{"formula": "Al2RhO5", "sg": "P21/c", "xc": "r2SCAN meta-GGA", "ΔEf [eV/atom]": -2.38}
{"formula": "Sc2SnSiSe6", "sg": "C2/c", "xc": "r²SCAN+rVV10", "ΔEf [eV/atom]": -1.21}
{"formula": "Au2RuO5", "sg": "P21/m", "xc": "r2SCAN meta-GGA", "ΔEf [eV/atom]": -0.47}
{"formula": "FeAl2Ge", "sg": "P4/nmm", "case": "treated as non-magnetic", "xc": "r2SCAN meta-GGA", "ΔEf [eV/atom]": -0.04}